Simulation summary

Au2Cs3Br (P4/mmm), (101) surface plane, slab thickness = 8.0 Å; PBEsol; E_vac − E_CBM: 1.80 eV
LiBC (P63/mmc), (11-20) surface, 5.5 Å film; vdW-DF-cx; E_vac − E_CBM: 3.39 eV
ZnYPS (R-3m), 2D slab, 2-layer stack; rev-vdW-DF2 (remark: doubtful: the cell isn't fully relaxed); E_vac − E_CBM: 5.36 eV
GaAuSe2 (P4_2/m), (101) surface plane, slab thickness = 8.8 Å; HSE06; E_vac − E_CBM: 3.47 eV
scheelite-type scandium orthovanadate (I4_1/a), (001) surface plane, slab thickness = 13.2 Å; vdW-DF-cx; E_vac − E_CBM: 5.38 eV
Y3NdS6 (P2_1/m), (100) surface plane, slab thickness = 10.3 Å; HSE06; E_vac − E_CBM: 4.53 eV
ordered InP0.5As0.5 (Pmc2_1), (010) surface plane, slab thickness = 7.3 Å; HSE06; E_vac − E_CBM: 3.71 eV
ordered In0.5Ga0.5Se (P3m1), 2D slab, layer count 1; r2SCAN+D3(BJ) (remark: doubtful); E_vac − E_CBM: 4.04 eV
ordered Sn0.2Ge0.8Se0.4Te0.6 (R3m), (11-20) surface plane, slab thickness = 6.2 Å; MS-PBEl (remark: doubtful: the cell's symmetry or starting geometry may have kept it from a lower structure); E_vac − E_CBM: 4.19 eV
Ba2GeNAs (P2_1/m), (010) surface plane, slab thickness = 8.4 Å; r2SCAN; E_vac − E_CBM: 2.42 eV
HfCu2Tl2Se4 (C2/m), (010) surface plane, slab thickness = 7.7 Å; LDA; E_vac − E_CBM: 4.28 eV
ordered In0.6Al0.4P (Cm), (010) surface plane, slab thickness = 6.1 Å; HSEsol; E_vac − E_CBM: 4.65 eV